DFT results

Within r2SCAN, monoclinic NiRbGeO₄ (P2₁/m) is found to have a volume of 13.6 Å³ per atom.